Computed values

At the r2SCAN level, CrRb2F8 in #12 shows an electron effective mass along the c axis of 7.1 m_e.